First-principles data

At the PBEsol on r2SCAN+rVV10 geometries level, a wurtzite-phase Al0.67Sc0.33N(0001) layer between two molybdenum (110) contacts held at the same potential (8 cation planes thick, ordered alloy with zigzag chains of the rarer cation, bcc Mo strained to fit the film, abrupt single-domain model, with 1/3 N removed for each outermost cation at its top interface, polarized toward the top interface) (remark: not checked against measurements; includes any change in the interface's reconstruction) shows an energy change from the stoichiometric interface (relative to N2 at 0 K, uncorrected) of 2.67 eV per N removed.